Calculated properties

Calculations on the reaction AsH3(g) → AsH2* + H* (dissociative adsorption) at the two atoms of one dimer (bare Si and bare Si) on clean Si(001)-(2×1) modelled with a four-dimer supercell (surface supercell of 1.18 nm²) with transition-state theory on RPBE//r2SCAN+rVV10 (remark: r2SCAN+rVV10 missed its lab check on barriers) yield a log10 of the rate in s⁻¹ per unoccupied site for gas-phase reactant at 1 Torr crossing the barrier at 400 °C of 1.2, a log10 of the rate in s⁻¹ per unoccupied site for gas-phase reactant at 1 Torr crossing the barrier at 600 °C of 1.5, a log10 of the rate in s⁻¹ per unoccupied site for gas-phase reactant at 1 Torr crossing the barrier at 800 °C of 1.8, a log10 of the rate in s⁻¹ per unoccupied site for gas-phase reactant at 1 Torr crossing the barrier at 1000 °C of 2.0, a log₁₀ of the first-order rate constant for reaction from the adsorbed state, in s⁻¹, at 400 °C of 9.1 and a log₁₀ of the first-order rate constant for reaction from the adsorbed state, in s⁻¹, at 600 °C of 9.9.
Calculations on the etch step *Al + *OH + HF(g) → *Al-F + H2O(g) (HF turning OH into H2O) on AlN(0001) with 75% of the surface Al atoms terminated by OH and 25% by H2O (cell area 1.00 nm²) with transition-state theory on HSE06-D3(BJ)//r2SCAN+rVV10 (remark: not checked against measurements; the polar slab has an unscreened field; the surface is metastable, as it has a lower form) yield a base-10 logarithm of the forward rate per unoccupied site in s⁻¹, from the gas at 1 Torr, 250 °C of 3.3 and a base-10 logarithm of the forward rate per unoccupied site in s⁻¹, from the gas at 1 Torr, 600 °C of 2.5.
Calculations on the etch step COF2(g) → COF (on 1 O) + F (on 1 W) (COF2 breaking its C-F bond) on clean m-WO3(001) (cell area 1.08 nm²) with transition-state theory on HSE06-D3(BJ)//r2SCAN+rVV10 (remark: not checked against measurements; a higher saddle may lie on the way) yield a base-10 logarithm of the forward rate per unoccupied site in s⁻¹, from the gas at 1 Torr, 25 °C of -16.6, a base-10 logarithm of the forward rate per unoccupied site in s⁻¹, from the gas at 1 Torr, 250 °C of -9.3, a base-10 logarithm of the forward rate per unoccupied site in s⁻¹, from the gas at 1 Torr, 600 °C of -5.2, a log10 of the first-order rate constant in s⁻¹ for reaction of the adsorbed reactant at 25 °C of -14.7, a log10 of the first-order rate constant in s⁻¹ for reaction of the adsorbed reactant at 250 °C of -3.3 and a log10 of the first-order rate constant in s⁻¹ for reaction of the adsorbed reactant at 600 °C of 2.8.
Calculations on the reaction O-GaMe2* + H → O-GaMe(CH2)* + H2 (hydrogen abstraction by a radical; following O-H* + GaMe3 → O-GaMe2* + CH4; the grafted Ga is bonded to one O and one OH of the surface) on α-cristobalite SiO2(101) with 4.9 single silanols per nm² (1.63 nm² cell) with transition-state theory on HSE06-D3(BJ)//r2SCAN+rVV10 (remark: not checked against measurements) yield a log10 of the gas-surface reaction rate per available site (s⁻¹) at a reactant partial pressure of 1 Torr and 100 °C of 1.4, a log10 of the gas-surface reaction rate per available site (s⁻¹) at a reactant partial pressure of 1 Torr and 200 °C of 2.2, a log10 of the gas-surface reaction rate per available site (s⁻¹) at a reactant partial pressure of 1 Torr and 300 °C of 2.8 and a log10 of the gas-surface reaction rate per available site (s⁻¹) at a reactant partial pressure of 1 Torr and 400 °C of 3.1.
With transition-state theory on rev-vdW-DF2//r2SCAN+rVV10, we obtain for the reaction SiCl2(g) + Cl* → SiCl3* (insertion in a surface bond) at a surface Ge atom on Cl-covered Ge(001)-2×1 (surface supercell of 2.56 nm²) (remark: not checked against measurements) a log10 of the rate in s⁻¹ per unoccupied site for gas-phase reactant at 1 Torr crossing the barrier at 300 °C of 1.7, a log10 of the rate in s⁻¹ per unoccupied site for gas-phase reactant at 1 Torr crossing the barrier at 400 °C of 1.7, a log10 of the rate in s⁻¹ per unoccupied site for gas-phase reactant at 1 Torr crossing the barrier at 500 °C of 1.7, a log₁₀ of the first-order rate constant for reaction from the adsorbed state, in s⁻¹, at 300 °C of 10.8, a log₁₀ of the first-order rate constant for reaction from the adsorbed state, in s⁻¹, at 400 °C of 10.9 and a log₁₀ of the first-order rate constant for reaction from the adsorbed state, in s⁻¹, at 500 °C of 11.0.
Calculations on the etch step *HfCl3 + HF(g) → *HfCl3-F + H (on 1 O) (HF splitting its H-F bond) on chlorinated m-HfO2(-111) with 2.3 terminal and 6.9 bridging Cl per nm² (cell area 1.31 nm²) with transition-state theory on RPBE//r2SCAN+rVV10 (remark: not checked against measurements; includes the strain of a crowded layer) yield a base-10 logarithm of the forward rate per unoccupied site in s⁻¹, from the gas at 1 Torr, 25 °C of -20.5, a base-10 logarithm of the forward rate per unoccupied site in s⁻¹, from the gas at 1 Torr, 250 °C of -10.8 and a base-10 logarithm of the forward rate per unoccupied site in s⁻¹, from the gas at 1 Torr, 600 °C of -5.6.
With transition-state theory on rev-vdW-DF2//r2SCAN+rVV10, we obtain for the ligand transfer F* + SiCl2(CH3)2 → Cl* + SiFCl(CH3)2, which hands Cl to a top Al atom (originally bonded to 2 O and 2 F) on amorphous Al2O3 (7.2 F nm⁻²) (cell area 1.11 nm²) (remark: r2SCAN+rVV10 missed its lab check on barriers; one patch of a glass that a learned potential made; the barrier may be largely the molecule's release from another site; the surface is metastable, as it has a lower form) a base-10 logarithm of the forward rate per unoccupied site in s⁻¹, from the gas at 1 Torr, 150 °C of -2.2, a base-10 logarithm of the forward rate per unoccupied site in s⁻¹, from the gas at 1 Torr, 250 °C of -1.8, a base-10 logarithm of the forward rate per unoccupied site in s⁻¹, from the gas at 1 Torr, 350 °C of -1.5, a log10 of the first-order rate constant in s⁻¹ for reaction of the adsorbed reactant at 150 °C of 2.4, a log10 of the first-order rate constant in s⁻¹ for reaction of the adsorbed reactant at 250 °C of 4.2 and a log10 of the first-order rate constant in s⁻¹ for reaction of the adsorbed reactant at 350 °C of 5.4.
Calculations on the reaction N-GaMe2* + H → N-GaMe(CH2)* + H2 (hydrogen abstraction by a radical; following N-H* + GaMe3 → N-GaMe2* + CH4; the grafted Ga is bonded to one N and one NH2 of the surface) on GaN(10-10) with NH2 on every surface Ga and H on every surface N, one per atom (surface supercell of 0.99 nm²) with transition-state theory on rev-vdW-DF2//r2SCAN+rVV10 (remark: not checked against measurements) yield a log10 of the rate in s⁻¹ per unoccupied site for gas-phase reactant at 1 Torr crossing the barrier at 100 °C of 5.7, a log10 of the rate in s⁻¹ per unoccupied site for gas-phase reactant at 1 Torr crossing the barrier at 200 °C of 5.6, a log10 of the rate in s⁻¹ per unoccupied site for gas-phase reactant at 1 Torr crossing the barrier at 300 °C of 5.5, a log10 of the rate in s⁻¹ per unoccupied site for gas-phase reactant at 1 Torr crossing the barrier at 400 °C of 5.4, a log₁₀ of the first-order rate constant for reaction from the adsorbed state, in s⁻¹, at 100 °C of 11.2 and a log₁₀ of the first-order rate constant for reaction from the adsorbed state, in s⁻¹, at 200 °C of 11.5.
With transition-state theory on HSE06-D3(BJ)//r2SCAN+rVV10 with a CCSD(T) cluster correction, we obtain for the reaction GeCl2(g) + Cl* → GeCl3* (insertion in a surface bond) at a surface Ge atom next to Si on chlorine-terminated Si(001)-2×1 surface (simulation cell of area 2.36 nm²) (remark: not checked against measurements) a log10 of the gas-surface reaction rate per available site (s⁻¹) at a reactant partial pressure of 1 Torr and 400 °C of -2.8, a log10 of the gas-surface reaction rate per available site (s⁻¹) at a reactant partial pressure of 1 Torr and 600 °C of -1.9, a log10 of the gas-surface reaction rate per available site (s⁻¹) at a reactant partial pressure of 1 Torr and 800 °C of -1.3, a log10 of the gas-surface reaction rate per available site (s⁻¹) at a reactant partial pressure of 1 Torr and 1000 °C of -0.8, a log10 of the first-order rate constant in s⁻¹ for barrier crossing from the adsorbed state at 400 °C of 5.5 and a log10 of the first-order rate constant in s⁻¹ for barrier crossing from the adsorbed state at 600 °C of 6.9.
With transition-state theory on rev-vdW-DF2//r2SCAN+rVV10, we obtain for the reaction Zn(C2H5)2(g) + H* → ZnC2H5* + C2H6(g) (exchange with a surface group; the molecule's C atom bonds to the surface group's H atom, and the rest of the molecule stays on the surface) at a surface P atom on InP(001)-(2×2), H-covered (1.39 nm² periodic cell with one H atom on every dimer) (remark: not checked against measurements) a log10 of the rate in s⁻¹ per unoccupied site for gas-phase reactant at 1 Torr crossing the barrier at 400 °C of -1.8, a log10 of the rate in s⁻¹ per unoccupied site for gas-phase reactant at 1 Torr crossing the barrier at 550 °C of -1.3, a log10 of the rate in s⁻¹ per unoccupied site for gas-phase reactant at 1 Torr crossing the barrier at 700 °C of -0.9, a log₁₀ of the first-order rate constant for reaction from the adsorbed state, in s⁻¹, at 400 °C of 5.9, a log₁₀ of the first-order rate constant for reaction from the adsorbed state, in s⁻¹, at 550 °C of 7.1 and a log₁₀ of the first-order rate constant for reaction from the adsorbed state, in s⁻¹, at 700 °C of 8.0.
Calculations on the reaction InCH3(g) + H* → InH(CH3)* (insertion in a surface bond) at a surface P atom on In0.5Ga0.5P(001)-(2×2), H-covered (1.28 nm² periodic cell with one H atom on every dimer) with transition-state theory on rev-vdW-DF2//r2SCAN+rVV10 (remark: not checked against measurements; one random arrangement of the alloy) yield a log10 of the rate in s⁻¹ per unoccupied site for gas-phase reactant at 1 Torr crossing the barrier at 400 °C of 2.2, a log10 of the rate in s⁻¹ per unoccupied site for gas-phase reactant at 1 Torr crossing the barrier at 550 °C of 2.3, a log10 of the rate in s⁻¹ per unoccupied site for gas-phase reactant at 1 Torr crossing the barrier at 700 °C of 2.4, a log₁₀ of the first-order rate constant for reaction from the adsorbed state, in s⁻¹, at 400 °C of 7.5, a log₁₀ of the first-order rate constant for reaction from the adsorbed state, in s⁻¹, at 550 °C of 8.4 and a log₁₀ of the first-order rate constant for reaction from the adsorbed state, in s⁻¹, at 700 °C of 9.0.
Calculations on the reaction Al(CH3)3(g) + H* → Al(CH3)2* + CH4(g) (exchange with a surface group; the molecule's C atom bonds to the surface group's H atom, and the rest of the molecule stays on the surface) at a surface P atom on H-covered GaP(001)-2×2 (one H on each dimer, 1.18 nm² cell) with transition-state theory on HSE06-D3(BJ)//r2SCAN+rVV10 (remark: not checked against measurements) yield a log10 of the rate in s⁻¹ per unoccupied site for gas-phase reactant at 1 Torr crossing the barrier at 400 °C of 2.3, a log10 of the rate in s⁻¹ per unoccupied site for gas-phase reactant at 1 Torr crossing the barrier at 550 °C of 1.9, a log10 of the rate in s⁻¹ per unoccupied site for gas-phase reactant at 1 Torr crossing the barrier at 700 °C of 1.7, a log₁₀ of the first-order rate constant for reaction from the adsorbed state, in s⁻¹, at 400 °C of 6.2, a log₁₀ of the first-order rate constant for reaction from the adsorbed state, in s⁻¹, at 550 °C of 7.4 and a log₁₀ of the first-order rate constant for reaction from the adsorbed state, in s⁻¹, at 700 °C of 8.1.
With transition-state theory on RPBE//r2SCAN+rVV10, we obtain for the ligand transfer F* + BCl3 → Cl* + BFCl2, which hands Cl to the added Al atom (originally bonded to 5 F) on defective α-AlF3(01-12) surface with one AlF3 added as an ad-unit (cell area 1.92 nm²) (remark: r2SCAN+rVV10 missed its lab check on barriers; a higher saddle may lie on the way; much of the barrier may be the way back from a partly reacted state; the barrier may be largely the molecule's release from another site) a base-10 logarithm of the forward rate per unoccupied site in s⁻¹, from the gas at 1 Torr, 150 °C of -8.6, a base-10 logarithm of the forward rate per unoccupied site in s⁻¹, from the gas at 1 Torr, 250 °C of -6.8 and a base-10 logarithm of the forward rate per unoccupied site in s⁻¹, from the gas at 1 Torr, 350 °C of -5.5.
With transition-state theory on r2SCAN+rVV10, we obtain for the etch step *Ti + *OH + HCl(g) → *Ti-Cl + H2O(g) (HCl turning OH into H2O; once the site has reacted with 1 HCl) on anatase TiO2(101) without adsorbates (cell area 1.16 nm²) (remark: not checked against measurements; the barrier may be largely the molecule's release from another site; the products lie above the transition state) a base-10 logarithm of the forward rate per unoccupied site in s⁻¹, from the gas at 1 Torr, 250 °C of 4.4, a base-10 logarithm of the forward rate per unoccupied site in s⁻¹, from the gas at 1 Torr, 600 °C of 3.8, a log10 of the first-order rate constant in s⁻¹ for reaction of the adsorbed reactant at 25 °C of 4.0, a log10 of the first-order rate constant in s⁻¹ for reaction of the adsorbed reactant at 250 °C of 7.9 and a log10 of the first-order rate constant in s⁻¹ for reaction of the adsorbed reactant at 600 °C of 9.9.
Calculations on the ligand transfer F* + SiCl4 → Cl* + SiFCl3, which hands Cl to a top Ca atom (originally bonded to 7 F) on CaF2(111) (1.52 nm² cell) with transition-state theory on ωB97M-V//r2SCAN+rVV10 (remark: r2SCAN+rVV10 missed its lab check on barriers) yield a base-10 logarithm of the forward rate per unoccupied site in s⁻¹, from the gas at 1 Torr, 150 °C of 1.2, a base-10 logarithm of the forward rate per unoccupied site in s⁻¹, from the gas at 1 Torr, 250 °C of 1.2, a base-10 logarithm of the forward rate per unoccupied site in s⁻¹, from the gas at 1 Torr, 350 °C of 1.2, a log10 of the first-order rate constant in s⁻¹ for reaction of the adsorbed reactant at 150 °C of 8.1, a log10 of the first-order rate constant in s⁻¹ for reaction of the adsorbed reactant at 250 °C of 9.0 and a log10 of the first-order rate constant in s⁻¹ for reaction of the adsorbed reactant at 350 °C of 9.5.
Calculations on the ligand transfer O* + SOCl2 → O-SOCl* + Cl*, which hands Cl to a top In atom (originally bonded to 5 O) on clean In2O3(111) surface of the bixbyite phase (cell area 1.78 nm²) with transition-state theory on HSE06-D3(BJ)//r2SCAN+rVV10 (remark: not checked against measurements; the barrier may be largely the molecule's release from another site; the ligand ends on another atom) yield a base-10 logarithm of the forward rate per unoccupied site in s⁻¹, from the gas at 1 Torr, 250 °C of 3.8, a base-10 logarithm of the forward rate per unoccupied site in s⁻¹, from the gas at 1 Torr, 350 °C of 3.3, a log10 of the first-order rate constant in s⁻¹ for reaction of the adsorbed reactant at 150 °C of 4.3, a log10 of the first-order rate constant in s⁻¹ for reaction of the adsorbed reactant at 250 °C of 5.9 and a log10 of the first-order rate constant in s⁻¹ for reaction of the adsorbed reactant at 350 °C of 7.1.